{"formula": "AlBiSe", "sg": "P2₁/m", "case": "sheet, 1L", "xc": "HSE06+D3", "electron affinity χ [eV]": 2.96}
{"formula": "HfPt4S2Se8", "sg": "Cm", "case": "sheet, 1 layer", "xc": "HSEsol", "electron affinity χ [eV]": 4.45}
{"formula": "Zn3SSeTe", "sg": "Imm2", "case": "(100) surface, 8.1 Å film", "xc": "r2SCAN", "electron affinity χ [eV]": 3.53}
{"formula": "Ca₂MgSe₃", "sg": "Immm", "case": "(100)-oriented surface, 4.0 Å thick", "xc": "PBEsol", "electron affinity χ [eV]": 2.63}
{"formula": "Cd₂SnO₄ (cadmium stannate)", "sg": "C2/m", "case": "(110)-oriented surface, 12.5 Å thick", "xc": "mBEEF", "electron affinity χ [eV]": 5.28}
{"formula": "YScO4", "sg": "Cm", "case": "(010) surface, 3.5 Å film", "xc": "HSE06", "electron affinity χ [eV]": 1.64}
{"formula": "VPt2S3Se3", "sg": "Cm", "case": "sheet, 1 layer", "xc": "rev-vdW-DF2", "remark": "doubtful", "electron affinity χ [eV]": 4.92}
{"formula": "Al₂KNbO₆", "sg": "C2/c", "case": "(001)-oriented surface, 5.7 Å thick", "xc": "r2SCAN", "electron affinity χ [eV]": 1.93}
{"formula": "TaN", "sg": "I41md", "case": "(110) surface, 13.3 Å film", "xc": "PBEsol", "electron affinity χ [eV]": 2.81}
{"formula": "MoO₄Zr", "sg": "I4₁/amd", "case": "(110)-oriented surface, 3.5 Å thick", "xc": "TM", "electron affinity χ [eV]": 3.06}
{"formula": "BiHO₆Se₂", "case": "neutral oxygen vacancy (site 4 of 6) in a sheet, periodic cell with 30 atoms", "xc": "HISS", "remark": "doubtful", "electron affinity χ [eV]": 2.08}
{"formula": "Cd₂Cl₆Mg", "case": "sheet", "xc": "PBEsol", "electron affinity χ [eV]": 3.71}